At the GGA-PBEsol level, Li<sub>4</sub>BaAs<sub>2</sub> (R-3m) shows a direction-averaged hole mass m<sub>h</sub> (harmonic mean) of 0.374 m₀. According to v2-sregTM, 4H-zinc(II) sulfide (+1% biaxial strain in the (11-20) plane, other dimensions held) has an absorption edge at α = 10 μm⁻¹ of 3.732 eV, an optical reflectivity at a wavelength of 589 nm of 20.35 %, a refractive index at 589 nm of 2.644, a k (589 nm) of 0.002, a refractive index at 193 nm of 2.301 and a k (193 nm) of 2.076. Measurements on unstrained ZnS (zincblende, F-43m) find a refractive index of 2.37 (average index).